Computed values

At the ωB97X-D3(BJ) level, the complexed product pair [WCl4···SiCl(OSiH3)3] from the reaction of WCl5 with Si(OSiH3)3 in the gas phase (triplet; second reactant: a molecular model of an E′ centre, which is a threefold Si with an unpaired electron; surface modeled: silica) shows a S − ΣS(free reactants) at 298 K, 1 bar of -200.2 J/(mol K), an overall charge on the first reactant's atoms by Hirshfeld (stockholder) partitioning of -0.11 e and a spin density summed over the first reactant's atoms of 1.98.